Simulation summary

Calculations on MgPd2Al (Fm-3m) with r2SCAN+D3(BJ)-ATM yield an enthalpy of formation of -0.84 eV atom⁻¹.
With PBE0, we obtain for CaZn2As2 (P-3m1) (-1% biaxial strain in the (0001) plane) a computed smallest direct gap of 2.033 eV.